Calculated properties

With DFT (PBEsol), we obtain for BaMg2Ni3 in P4/mmm a density of states within about 0.2 eV of the Fermi energy of 0.778 states/eV per atom. With r²SCAN+rVV10, we obtain for InCr6P in Pm-3 a density of states within about 0.2 eV of the Fermi energy of 0.633 states/eV per atom.